Simulation summary

amorphous SiO2 with 4.1 OH per nm², reaction Ru(tmm)(CO)3 → Ru(tmm)(CO)2* + CO (Ru(tmm)(CO)3 = tricarbonyl(trimethylenemethane)ruthenium) at a full inhibitor layer of (tert-butyl)(dimethylamino)dimethylsilane (bound by SiMe2(tBu)(NMe2) + H* → SiC6H15* + C2H7N; 2.1 per nm²), 1.45 nm² cell by optB88-vdW//r2SCAN+rVV10 (remark: not checked against measurements; from a constrained structure, not a true saddle; one patch of a glass that a learned potential made; the slab has a lower form) -> apparent barrier (transition state vs. separated reactants) 1.24 eV, activation energy Ea referenced to the adsorbed state 2.14 eV, inhibitor-induced shift in transition-state energy (inhibited minus uninhibited surface, each at its best site) 0.53 eV
non-crystalline Si3N4 with 4.3 surface NH2 and 4.3 surface NH per square nanometer, reaction [C2H3O2]* + Hf(MeCp)2Me(OMe) → Me* + [C2H3O2]Hf(MeCp)2(OMe) (Hf(MeCp)2Me(OMe) = methoxo(methyl)bis(methylcyclopentadienyl)hafnium) at a full inhibitor layer of acetic acid (bound by AcOH + NH2* → C2H3O2* + NH3; 4.3 per nm²), in-plane cell area 1.16 nm² by ωB97M-V//r2SCAN+rVV10 (remark: not checked against measurements; an unconfirmed saddle; its edge-sharing tetrahedra may be unusually reactive; one patch of a glass that a learned potential made; the slab has a lower form) -> apparent barrier (transition state vs. separated reactants) 1.75 eV, activation energy Ea referenced to the adsorbed state 2.73 eV
bare Ru(0001) slab, reaction Hf(NEtMe)4 → Hf(NEtMe)3* + NEtMe* (Hf(NEtMe)4 = tetrakis(ethylmethylamido)hafnium) at a full inhibitor layer of butanethiol (bound by BuSH → C4H9S* + ½ H2; 5.7 per nm²), in-plane cell area 1.57 nm² by optB88-vdW//r2SCAN+rVV10 (remark: not checked against measurements; a surface atom is drawn up, over an unknown barrier; the top may be a constrained point on the way into the layer) -> apparent barrier (transition state vs. separated reactants) 6.66 eV, inhibitor-induced shift in transition-state energy (inhibited minus uninhibited surface, each at its best site) 8.97 eV
bare W(110) slab, reaction [C6H13S]* + Mo(CO)6 → [C6H13S]Mo(CO)5* + CO at a full inhibitor layer of hexanethiol (bound by HexSH → C6H13S* + ½ H2; 6.1 per nm²), less one molecule per cell,, in-plane cell area 1.48 nm² by r2SCAN+rVV10 (remark: not checked against measurements; a lower path may exist; from a constrained structure, not a true saddle; the reference layer relaxed to a lower form; the top may be a constrained point on the way into the layer) -> apparent barrier (transition state vs. separated reactants) 2.62 eV